DFT results

LAK with a full core hole on r2SCAN geometries gives an O atom (neighbours Zn at 1.97 Å (which has 4 O), Zn at 1.99 Å (5 O), Zn at 2.11 Å (4 O), In at 2.15 Å (6 O)) in amorphous In-Zn oxide (In:Zn = 1:2) (defect-free, quenched sample 5, 1 eV broadening, energy scale calibrated to ZnO's measured peak) (remark: not checked against measurements; a learned potential made the glass) an O K-edge absorption cross section at the 1st of 2 peaks of 0.98 Mb and an O K-edge XANES peak height (absolute cross section, 2nd of 2 peaks) of 0.93 Mb.

r2SCAN with a full core hole gives an O atom (neighbours Ga at 1.86 Å (which has 4 O), Zn at 1.94 Å (4 O), Zn at 2.01 Å (4 O), In at 2.32 Å (6 O)) in a-In–Ga–Zn–O with cation ratio In:Ga:Zn = 1:1:2 (quenched structure 7, no defects, broadening of 1 eV, energy axis shifted so the ZnO peak matches experiment) (remark: not checked against measurements; a learned potential made the glass) an O K-edge absorption cross section at the 1st of 2 peaks of 1.20 Mb and an O K-edge XANES peak height (absolute cross section, 2nd of 2 peaks) of 1.16 Mb.

r2SCAN with a full core hole gives an O atom (neighbours Ga at 1.89 Å (which has 4 O), Zn at 1.97 Å (3 O), Zn at 2.06 Å (4 O), Zn at 2.28 Å (5 O); 2.22 Å from the defect) at an O vacancy (charge +2; the missing O was bonded to 4 Zn; nearest metals Zn at 2.1 Å, Zn at 2.4 Å, Zn at 2.6 Å, Zn at 3.0 Å and Ga at 3.2 Å) in amorphous oxide of Ga and Zn in the atomic ratio 1:5 (smeared by 1 eV, energy axis anchored to the peak position measured for ZnO) (remark: not checked against measurements; a learned potential made the glass; includes a lasting rearrangement of the glass) an O K-edge absorption cross section at the 1st of 4 peaks of 1.24 Mb, an O K-edge XANES peak height (absolute cross section, 2nd of 4 peaks) of 0.76 Mb, an O K-edge XAS peak height (absolute cross section, 3rd of 4 peaks) of 0.43 Mb and an O K-edge XAS peak cross-section (peak 4 of 4) of 0.47 Mb.

r2SCAN with half a core hole predicts that an O atom (neighbours Ga at 1.84 Å (which has 4 O), Zn at 2.02 Å (4 O), In at 2.18 Å (5 O), Zn at 2.20 Å (5 O)) in amorphous InGaZnO4 (cooled at 3 K/ps) (defect-free, quenched sample 5, 1 eV broadening, energy scale calibrated to ZnO's measured peak) (remark: not checked against measurements; a learned potential made the glass) has an O K-edge absorption cross section at the 1st of 2 peaks of 1.21 Mb and an O K-edge XANES peak height (absolute cross section, 2nd of 2 peaks) of 0.94 Mb.

r2SCAN with a full core hole predicts that an O atom (neighbours Ga at 1.87 Å (which has 4 O), Zn at 1.93 Å (4 O), In at 2.23 Å (6 O); 1.43 Å from the defect) at an O vacancy (charge +2; the missing O was bonded to 2 Ga and 1 Zn; nearest metals Zn at 2.0 Å, Ga at 2.3 Å, Ga at 2.6 Å, In at 3.0 Å and Ga at 3.7 Å) in a-In–Ga–Zn–O with cation ratio In:Ga:Zn = 1:4:1 (smeared by 1 eV, energy axis anchored to the peak position measured for ZnO) (remark: not checked against measurements; a learned potential made the glass; includes a lasting rearrangement of the glass) has an O K-edge absorption cross section at the 1st of 3 peaks of 1.19 Mb, an O K-edge XANES peak height (absolute cross section, 2nd of 3 peaks) of 0.81 Mb and an O K-edge XAS peak height (absolute cross section, 3rd of 3 peaks) of 0.39 Mb.

r2SCAN with half a core hole predicts that an O atom (neighbours Ga at 1.90 Å (which has 5 O), Zn at 1.91 Å (5 O), Zn at 1.92 Å (4 O)) in a-In–Ga–Zn–O with cation ratio In:Ga:Zn = 2:1:3 (quenched structure 2, no defects, broadening of 1 eV, energy axis shifted so the ZnO peak matches experiment) (remark: not checked against measurements; a learned potential made the glass) has an O K-edge absorption cross section at the 1st of 2 peaks of 0.85 Mb and an O K-edge XANES peak height (absolute cross section, 2nd of 2 peaks) of 1.00 Mb.

r2SCAN with a full core hole predicts that an O atom (neighbours Ga at 1.89 Å (which has 4 O), In at 2.17 Å (6 O), In at 2.20 Å (6 O), In at 2.29 Å (5 O)) in a-In–Ga–Zn–O with cation ratio In:Ga:Zn = 3:1:1 (quenched structure 6, no defects, broadening of 1 eV, energy axis shifted so the ZnO peak matches experiment) (remark: not checked against measurements; a learned potential made the glass) has an O K-edge absorption cross section at the 1st of 3 peaks of 0.87 Mb, an O K-edge XANES peak height (absolute cross section, 2nd of 3 peaks) of 1.02 Mb and an O K-edge XAS peak height (absolute cross section, 3rd of 3 peaks) of 0.46 Mb.

r2SCAN with half a core hole predicts that an O atom (of a hydroxyl; neighbours Ga at 1.85 Å (which has 4 O), In at 2.15 Å (6 O); H at 0.974 Å; 0.97 Å from the defect) at interstitial H (charge +1; as a hydroxyl; nearest metals Ga at 2.4 Å, In at 2.6 Å, In at 2.7 Å, In at 3.0 Å and Ga at 3.1 Å) in amorphous oxide of In and Ga in the atomic ratio 1:2 (smeared by 1 eV, energy axis anchored to the peak position measured for ZnO) (remark: not checked against measurements; a learned potential made the glass) has a σ<sub>abs</sub> at the only O K-edge peak of 1.61 Mb.

r2SCAN with half a core hole gives an O atom (neighbours Ga at 1.90 Å (which has 4 O), Zn at 1.98 Å (4 O), Zn at 1.99 Å (4 O), Zn at 2.03 Å (4 O)) in amorphous oxide of Ga and Zn in the atomic ratio 1:1 (quenched structure 7, no defects, broadening of 1 eV, energy axis shifted so the ZnO peak matches experiment) (remark: not checked against measurements; a learned potential made the glass) an O K-edge absorption cross section at the 1st of 2 peaks of 1.43 Mb and an O K-edge XANES peak height (absolute cross section, 2nd of 2 peaks) of 1.11 Mb.

r2SCAN with half a core hole predicts that an O atom (neighbours Zn at 1.98 Å (which has 4 O), In at 2.11 Å (5 O), In at 2.11 Å (6 O)) in a-In–Ga–Zn–O with cation ratio In:Ga:Zn = 2:3:1 (quenched structure 8, no defects, broadening of 1 eV, energy axis shifted so the ZnO peak matches experiment) (remark: not checked against measurements; a learned potential made the glass) has an O K-edge absorption cross section at the 1st of 5 peaks of 1.00 Mb, an O K-edge XANES peak height (absolute cross section, 2nd of 5 peaks) of 0.88 Mb, an O K-edge XAS peak height (absolute cross section, 3rd of 5 peaks) of 0.90 Mb, an O K-edge XAS peak cross-section (peak 4 of 5) of 0.74 Mb and an O K-edge XAS peak cross-section (peak 5 of 5) of 0.43 Mb.

LAK with a full core hole on r2SCAN geometries gives an O atom (neighbours Zn at 1.96 Å (which has 4 O), Zn at 1.97 Å (4 O), Ga at 2.01 Å (5 O), In at 2.13 Å (5 O)) in a-In–Ga–Zn–O with cation ratio In:Ga:Zn = 1:3:6 (quenched structure 5, no defects, broadening of 1 eV, energy axis shifted so the ZnO peak matches experiment) (remark: not checked against measurements; a learned potential made the glass) an O K-edge absorption cross section at the 1st of 5 peaks of 1.06 Mb, an O K-edge XANES peak height (absolute cross section, 2nd of 5 peaks) of 0.66 Mb, an O K-edge XAS peak height (absolute cross section, 3rd of 5 peaks) of 0.68 Mb, an O K-edge XAS peak cross-section (peak 4 of 5) of 0.60 Mb and an O K-edge XAS peak cross-section (peak 5 of 5) of 0.41 Mb.

LAK with a full core hole on r2SCAN geometries predicts that an O atom (neighbours Ga at 1.83 Å (which has 4 O), Zn at 1.98 Å (4 O), In at 2.25 Å (5 O)) in amorphous In-Ga-Zn oxide (In:Ga:Zn = 2:1:2) (defect-free, quenched sample 7, 1 eV broadening, energy scale calibrated to ZnO's measured peak) (remark: not checked against measurements; a learned potential made the glass) has an O K-edge absorption cross section at the 1st of 3 peaks of 0.90 Mb, an O K-edge XANES peak height (absolute cross section, 2nd of 3 peaks) of 1.02 Mb and an O K-edge XAS peak height (absolute cross section, 3rd of 3 peaks) of 0.44 Mb.